- WReTe4 (space group Pmmn): r2SCAN+rVV10 density of states within about 0.4 eV of the Fermi level 0.320 states/eV per atom